Calculated properties

revPBE gives iron in Fm-3m, no. 225 (remark: doubtful) a density of states within about 0.2 eV of the Fermi level of 1.718 states/eV per atom, a mean Fermi velocity of 3.560 10⁵ m/s, a shear modulus (Hill average) of 175.5 GPa, a Young's modulus (Hill average) of 436.3 GPa, an elastic constant C11 of 422.0 GPa and an elastic constant C12 of 213.1 GPa. When Fe (Im-3m) is measured, the shear modulus is 83 GPa (298 K) and the Young's modulus is 197 GPa (refined iron).